{"formula": "Sr14Fe3As12", "sg": "R3", "xc": "DFT-PBE", "length of lattice vector a [angstrom]": 13.01, "unit-cell parameter c [angstrom]": 17.34}